At the r2SCAN level, NiSi in Pnma (MnP-type structure, axes b < a < c, in shear on (010) along [100], other stresses relaxed) shows a shear modulus (at small strain) of 140 GPa.

According to harmonic transition-state theory on RPBE//rev-vdW-DF2, the CH$_{2}$CCHCH + O → CHCHCCH + OH reaction with all species adsorbed on Ru(10$\bar{1}$5) has a log10 of the forward rate constant in s⁻¹ (200 °C, per site at unit coverages) of 0.2, a log10 of the forward rate constant in s⁻¹ (300 °C, per site at unit coverages) of 2.5, a log10 of the forward rate constant in s⁻¹ (400 °C, per site at unit coverages) of 4.1 and a log10 of the backward rate constant in s⁻¹ (300 °C, per site at unit coverages) of 2.9.

According to r²SCAN+rVV10, pseudomorphic titanium on tungsten (100) has a biaxial misfit strain (positive if stretched) (against bcc (100) at the same volume per atom) of -2.7 %.

At the PBEsol ΔSCF on r²SCAN+rVV10 geometries level, a surface Al atom (bonded to 7 Al, and to Si of the adsorbate; 0.3 Å above the adsorbate-free surface's top heavy atom) beside the adsorbed product of the step SiMe3(NMe2) → SiMe3* + NMe2* on adsorbate-free Al(111) (0.91 nm⁻² coverage) (remark: its lab check passed, but had no case like this; the product may have lower forms) shows a core-level Al 2p3/2 binding energy (from the Fermi level, calibrated to one measured line) of 72.52 eV and a core-level Al 2p3/2 binding-energy shift (relative to the substrate's own line) of -0.12 eV.

According to harmonic transition-state theory on optB88-vdW//rev-vdW-DF2, the decomposition of adsorbed CH$_{3}$ to adsorbed CH$_{2}$ and adsorbed H on the silicon-terminated (10$\bar{1}$1) face of hexagonal MoSi$_{2}$ (remark: the same calculation in rev-vdW-DF2 missed its lab check on barriers) has a log10 of the forward rate constant in s⁻¹ (200 °C) of 3.8, a log10 of the forward rate constant in s⁻¹ (300 °C) of 5.3, a log10 of the forward rate constant in s⁻¹ (400 °C) of 6.3 and a log10 of the backward rate constant in s⁻¹ (300 °C, per site at unit coverages) of 5.1.

According to LAK on r²SCAN geometries, an In atom (bonded to 4 O and 1 H; to 5 O without the defect; 1.99 Å from the defect) at an O vacancy holding one H (charge +1; as H on metal; the missing O was bonded to 2 In and 1 Ga; nearest metals Ga at 1.9 Å, In at 2.1 Å, In at 2.5 Å, Ga at 3.3 Å and In at 3.7 Å) in reduced-density amorphous InGaZnO$_{4}$ (ρ = 4.75 g cm⁻³) (remark: such values missed their lab check, which had only other elements; a learned potential made the glass) has a quadrupole coupling C_Q of ¹¹⁵In of 288 MHz.

At the ωB97X-D3(BJ) level, gaseous B2H6 (name: diborane) shows a Hirshfeld charge on each B atom of 0.06 e, a least positive Hirshfeld charge on one H atom of -0.05 e and a most positive Hirshfeld charge on one H atom of 0.03 e.

According to DD-r²SCAN, Si$_{i}$ in beta-trisilicon tetranitride (energetically preferred configuration in each charge state) (remark: the supercell may bias an open shell's anisotropy; not checked against measurements) has a slope of the formation energy with tensile biaxial strain in the (001) plane (charge +1, Fermi level at the valence band top) of -219 meV/% and a slope of the formation energy with tensile strain under uniaxial stress along [100] (charge +1, Fermi level at the valence band top) of -63 meV/%.

According to rev-vdW-DF2, the reaction SiI3CH3* → SiI2CH3* + I* on Si-terminated NbSi2(10-12) (remark: not checked against measurements; an adsorbed state has a lower form, perhaps behind a barrier) has a reaction energy (each species adsorbed separately) of -1.48 eV.

According to harmonic transition-state theory on RPBE//rev-vdW-DF2, the reaction NH* → H* + N* on Si-terminated ZrSi2(021) (axes c < a < b) has a log10 of the forward rate constant in s⁻¹ (200 °C) of -0.5, a log10 of the forward rate constant in s⁻¹ (300 °C) of 1.9, a log10 of the forward rate constant in s⁻¹ (400 °C) of 3.6 and a log10 of the backward rate constant in s⁻¹ (300 °C, per site at unit coverages) of 2.0.

According to HSE06, Ca/Si co-substituted wurtzite Al$_{0.67}$Sc$_{0.33}$N with cation-site fractions of 2.08% Ca and 2.08% Si (zero pressure, one Al$_{30}$Sc$_{16}$SiCaN$_{48}$ SQS) (remark: not checked against measurements) has a lattice constant a of 3.272 Å and a lattice constant c of 5.008 Å.

At the ωB97M-V/SMD//B3LYP-D4 with no outer waters and a literature proton hydration energy level, the reaction [Cu(H$_{3}$SiO$_{4}$)(H$_{2}$O)$_{5}$]⁺ ⇌ [Cu(H$_{3}$SiO$_{4}$)(OH)(H$_{2}$O)$_{3}$] + H$_{2}$O + H⁺ in aqueous solution (ligand, in any protonation state: silicate) (remark: this method missed its lab check; the method's mean absolute error on like measurements is 4.1 log units) shows a pKa at 25 °C of 5.1 and a standard Gibbs energy of reaction at 25 °C of 29.3 kJ/mol.